Simulation summary

formula & space group & theory & result \\
\hline
BiCo4O8 & C2/m & r2SCAN+U & magnetic moment 0.08 Bohr magnetons per atom \\
Ge2Ir2La4Sn3 & C2/m, monoclinic & r2SCAN & 11 component of the elastic stiffness tensor in Voigt notation 103 GPa; 12 component of the elastic stiffness tensor in Voigt notation 44.1 GPa; 13 component of the elastic stiffness tensor in Voigt notation 55.6 GPa; 22 component of the elastic stiffness tensor in Voigt notation 126 GPa; 23 component of the elastic stiffness tensor in Voigt notation 61.6 GPa; 33 component of the elastic stiffness tensor in Voigt notation 127 GPa \\
AgCa3Ni & P2_1/m, monoclinic & r2SCAN & bulk modulus B_0 34 GPa \\
Y2Rh5CuB2 & P4/mbm & r2SCAN & E_f -0.69 eV atom⁻¹ \\
LiPaSe4Ti & Imma, orthorhombic & r2SCAN+rVV10 & average Bader volume per Li atom 3.9 Å³; average Bader volume per Pa atom 20.4 Å³; average Bader volume per Ti atom 11.2 Å³; average Bader volume per Se atom 33.9 Å³ \\
Cs7Cu6F19 & P21/c & r2SCAN shifted to the HSE06 gap & E_onset (direct absorption, α = 1/μm) 4.70 eV; calculated absorption onset energy minus bandgap 0.03 eV; E_onset (direct absorption, α = 10/μm) 4.70 eV; α at 589 nm (direct transitions only) 0.00 per μm; maximum theoretical PV efficiency for a 0.5-micrometer-thick absorber (direct absorption only) 0.0 % \\
V2SiO5 & Fddd & r2SCAN+U & K/μ 2.73; P-wave velocity V_P 8.74 km s⁻¹; shear wave velocity 4.34 km s⁻¹; average sound velocity 4.87 km s⁻¹; Debye temperature 647 K; κ_L,min 1.9 W m-1 K-1 \\
Fe3GaGe2 & P6/mmm, hexagonal & r2SCAN & G-modulus 77.7 GPa; Young's modulus 194 GPa; Poisson's coefficient ν 0.25; density 7.29 g cm⁻³; bulk modulus under hydrostatic loading 128 GPa; A^U 0.41 \\
O3PbTi & C2/m, monoclinic & r2SCAN+rVV10 & minimum Ti–O interatomic distance 1.78 angstrom; minimum Pb–O interatomic distance 2.40 angstrom \\
Na4S8U3 & R-3m, rhombohedral & HSE06 & calculated band gap 2.31 eV \\
Al8Cr4Th & I4/mmm, tetragonal & r2SCAN & E_f -0.28 eV atom⁻¹ \\
AuIr2Mg2Sc5 & P4/mbm, tetragonal & r2SCAN & imaginary dielectric function ε_2 (interband only) at 3 eV 11; imaginary dielectric function ε_2 (interband only) at 5 eV 8.3 \\
YbC2 & I4/mmm & r2SCAN & λ at the reflectance dip 400 nm; dip reflectance 11 % \\
LaAgZn & Pnma & r2SCAN & ratio of absorption cross-section to particle volume for a small sphere suspended in water at wavelengths of 400 to 700 nm 28 μm²/μm³; ratio of absorption cross-section to particle volume for a small sphere suspended in water at wavelengths of 700 to 1350 nm 4.3 μm²/μm³ \\
C24H16Cu2FeI4N8 & P-1 & r2SCAN+rVV10 & atomic volume 12.3 Å3/atom \\
ordered Rb0.5K0.5N3 & I422, tetragonal & r2SCAN & nearest-neighbour spacing d(N–N) 1.18 angstrom; minimum K–N interatomic distance 3.03 angstrom; minimum Rb–N interatomic distance 3.03 angstrom \\